DFT results

We ran LAK ΔSCF on r2SCAN geometries on a Zn atom (neighbours O at 1.87, 1.89 and 1.91 Å; nearest metal Ga at 2.91 Å; 3.47 Å from the defect) at an O vacancy (charge +2; the missing O was bonded to 3 Ga; nearest metals Ga at 1.9 Å, Ga at 1.9 Å, Ga at 2.1 Å, Ga at 3.2 Å and Zn at 3.5 Å) in a-GaZnO (Ga:Zn = 2:1) (remark: not checked against measurements; a learned potential made the glass; includes a lasting rearrangement of the glass; without the cell's charged background, about 0.2 eV higher per unit of positive charge) and found that its ΔBE(Zn 2p) relative to the Zn mean in the defect-free film is 0.65 eV.

We ran HSE06 ΔSCF on r2SCAN geometries on a Zn atom (neighbours O at 2.00, 2.01, 2.02 and 2.16 Å; H at 1.77 Å; nearest metal Zn at 2.92 Å; 1.77 Å from the defect) at interstitial H (charge -1; as H on metal; nearest metals Zn at 1.8 Å, Zn at 1.8 Å, Zn at 2.6 Å, Zn at 2.8 Å and Zn at 2.8 Å) in a-GaZnO (Ga:Zn = 1:5) (remark: not checked against measurements; a learned potential made the glass; usually not the lowest form at this charge; without the cell's charged background, about 0.2 eV higher per unit of positive charge) and found that its ΔBE(Zn 2p) relative to the Zn mean in the defect-free film is -0.52 eV.